Simulation summary

HSE06 predicts that Mg3Al4O9 in P-1 has a formation energy from the elements of -3.04 eV/atom.
r2SCAN predicts that CaYAlSiO6 in Pc has a formation energy from the elements of -3.38 eV/atom.
r²SCAN+rVV10 gives ordered In0.5Al0.5Sb in P-4m2 a formation energy from the elements of -0.21 eV/atom.
r2SCAN gives YRh3 in P63/mmc a formation energy from the elements of -0.60 eV/atom.
r²SCAN+rVV10 gives CoS (cobalt monosulfide) in F-43m a formation energy from the elements of -0.49 eV/atom. Measurements on CoS (P63/mmc) find a formation enthalpy of -85 kJ/mol (298 K).
r2SCAN predicts that HfTiFe2 in P4/mmm has a formation energy from the elements of -0.13 eV/atom.
r2SCAN gives TaPt in Pmma a formation energy from the elements of -0.67 eV/atom.
PBEsol gives MAB phase Mo2AlB2 a formation energy from the elements of -0.50 eV/atom.
r2SCAN gives Mn5Co24 in I-43m a formation energy from the elements of -0.06 eV/atom.
r²SCAN+rVV10 predicts that NaCr4Rh(CO)20(C2HNF2)3(CN)F2 in P1 has a formation energy from the elements of -0.72 eV/atom.
r2SCAN gives Pt2NiAl in P4/mmm a formation energy from the elements of -0.71 eV/atom.
r²SCAN+rVV10 predicts that InW2N3 in P-6m2 has a formation energy from the elements of -0.52 eV/atom.
HSE06 gives Ag8PbMg16CdGa6S32 in P-42m a formation energy from the elements of -1.06 eV/atom.
r²SCAN+U+rVV10 predicts that Cu2O (dicopper oxide) in Cmme has a formation energy from the elements of -0.53 eV/atom. Experiment gives Cu2O (cuprite, Pn-3m) a formation enthalpy of -40.3 kcal/mol, or -0.583 eV/atom (298 K).
revTPSS predicts that NaSrPd4Si4 in P4/mmm has a formation energy from the elements of -0.60 eV/atom.
HSE06 predicts that ZnGaGeN3 in Cc has a formation energy from the elements of -0.35 eV/atom.
r2SCAN predicts that UCo2Ni3 in R3m has a formation energy from the elements of -0.12 eV/atom.
r2SCAN gives TiO2 in Pm-3m a formation energy from the elements of -3.25 eV/atom. Measurements on TiO2 (rutile, P42/mnm) find a formation enthalpy of -945 kJ/mol, or -3.26 eV/atom (298 K).
r²SCAN+rVV10 predicts that Cs11O3Te2 in R-3c has a formation energy from the elements of -1.09 eV/atom.
r2SCAN gives LaBiMg6O9 in P21/m a formation energy from the elements of -2.75 eV/atom.
r2SCAN predicts that Bi12CdO20 in I23 has a formation energy from the elements of -1.20 eV/atom.
r2SCAN gives Na2CrO4 (disodium chromate) in Fddd a formation energy from the elements of -2.06 eV/atom. In experiments on Na2CrO4 (orthorhombic, Cmcm), the formation enthalpy is -1342 kJ/mol (298 K).
r²SCAN+rVV10 predicts that Mo6AsTe6Br in R-3 has a formation energy from the elements of -0.26 eV/atom.
r2SCAN predicts that Zr8Si8Sb3AsTe4 in Cmm2 has a formation energy from the elements of -0.76 eV/atom.